Task: estimate the WC result for a neutral Rh vacancy in Ca2RhZn3 [R-3m] (24-atom cell).
Answer: D(E) averaged from about 0.4 eV below to about 0.4 eV above E_F 0.571 states/eV per atom

Q: What does HSE give for Ni_Pd in PdRhY2 [P4/mmm] (substituted fraction x = 1/8)?
A: The D(E) averaged from about 0.4 eV below to about 0.4 eV above E_F is 0.469 states/eV per atom.